Task: estimate the HSE06 result for the (0001) face of FeRh4Si2 [#166] (6.6 Å slab) (remark: doubtful).
Answer: work function Φ 4.51 eV

Task: estimate the r²SCAN result for a film with its surfaces parallel to the (010) planes of Zr2PtGe (slab thickness of about 8 Å, indexed in the ordered cell, Pt atoms nearest the surface replaced with Au).
Answer: work function Φ 3.83 eV